Simulation summary

| Formula | Space group | System | Functional | Vacuum work function [eV] |
|---|---|---|---|---|
| ZnMn2S4 (111) surface | Fd-3m, #227 | terminated by Mn over Zn | r2SCAN meta-GGA | 3.2 |
| In3Sn (001) surface | P4/mmm, #123 | terminated by 2 In over InSn | r2SCAN meta-GGA | 4.1 |